Computed values

TiAlN2 [I41/amd], interstitial Ag, an ordered alloy; r2SCAN meta-GGA (remark: not checked against measurements); solution energy of Ag relative to bulk Ag: 12.06 eV
methylated silica glass (SiCOH) with three Si atoms for every two methyl groups (simulation cell Si$_{27}$C$_{18}$O$_{45}$H$_{54}$), one triplet O2 molecule, deepest energy well in a single cell, centered 3.13 Å from the closest atom of the undisturbed matrix, with a closest contact of 2.70 Å between O and H; rev-vdW-DF2 on r²SCAN+rVV10 geometries (remark: not checked against measurements; the glass is a bond-switching model; the search can miss sites where the gas takes an electron or reacts); incorporation energy relative to the isolated gas species (negative if bound): -0.25 eV
interstitial In atom in normal-density a-SiO$_2$ generated by bond switching, net charge +1, Fermi energy at midgap, cell average over ground-state sites; r²SCAN+rVV10 on r²SCAN geometries (remark: not checked against measurements; the glass is a bond-switching model); solution energy referenced to bulk In: 0.26 eV; solution energy relative to a free In atom: -2.38 eV
Mo$_2$N [I4$_1$/amd], substitutional titanium on the molybdenum site; PBEsol on r²SCAN geometries (remark: not checked against measurements; the host's order may not be its lowest; the perfect host can distort, which makes this less sure; may not be converged with the cell's size); E$_{sol}$(Ti), μ_Ti = E$_{bulk}$(Ti), μ_Mo = E$_{bulk}$(Mo): -2.23 eV
amorphous SiOCN with 11% H (modelled as Si40O40N18C10H14), one NO molecule, at one cell's lowest site, centred 2.84 Å from the nearest atom of the undisturbed glass, closest contact O to H 2.57 Å; PBE0-D3(BJ) on r²SCAN+rVV10 geometries (remark: not checked against measurements; the glass is a bond-switching model; the search can miss sites where the gas takes an electron or reacts); incorporation energy relative to the isolated gas species (negative if bound): -0.31 eV
Ta$_2$O$_5$ (amorphous), one H2 molecule, deepest energy well in a single cell, centered 3.15 Å from the closest atom of the undisturbed matrix, with a closest contact of 2.85 Å between H and O; r²SCAN on r²SCAN+rVV10 geometries (remark: not checked against measurements; a learned potential made the glass); incorporation energy relative to the isolated gas species (negative if bound): -0.06 eV
Si$_{32}$P$_4$O$_{74}$ model of phosphosilicate glass with one phosphorus atom per eight silicon atoms, one CO2 molecule, deepest energy well in a single cell, centered 2.64 Å from the closest atom of the undisturbed matrix, with a closest contact of 2.68 Å between C and O; r²SCAN+rVV10 (remark: not checked against measurements; the glass is a bond-switching model); incorporation energy relative to the isolated gas species (negative if bound): -0.55 eV; ZPE term in the dissolution energy: 0.04 eV
amorphous Si$_{36}$F$_8$O$_{68}$ representing fluorosilicate glass (SiOF) with 7 at.% F, one N2 molecule, deepest energy well in a single cell, centered 3.04 Å from the closest atom of the undisturbed matrix, with a closest contact of 3.05 Å between N and F; rev-vdW-DF2 on r²SCAN+rVV10 geometries (remark: not checked against measurements; the glass is a bond-switching model); incorporation energy relative to the isolated gas species (negative if bound): -0.24 eV
TiSi$_2$ [Fddd], iron interstitial; optB86b-vdW on r²SCAN geometries (remark: not checked against measurements); solution energy of Fe relative to bulk Fe: 1.19 eV
TiN [Fm-3m], one Cl atom captured by the N monovacancy, Cl adjacent to 6 Ti and 12 N, including the cost of creating the N vacancy, relative to gas-phase Cl$_2$ and pure nitrogen; r2SCAN meta-GGA (remark: not checked against measurements); E$_{sol}$ (no ZPE): 4.47 eV; ZPE-corrected solution energy: 4.52 eV
SiO$_2$ (amorphous), one Ar atom, deepest energy well in a single cell, centered 3.12 Å from the closest atom of the undisturbed matrix, with a closest contact of 3.15 Å between Ar and O; PBE0-D3(BJ) on r²SCAN+rVV10 geometries (remark: not checked against measurements; a learned potential made the glass); incorporation energy relative to the isolated gas species (negative if bound): -0.21 eV
WC [P-6m2], silver interstitial; RPBE on r²SCAN geometries (remark: not checked against measurements; it pushes an atom of C off its site); solution energy of Ag relative to bulk Ag: 13.37 eV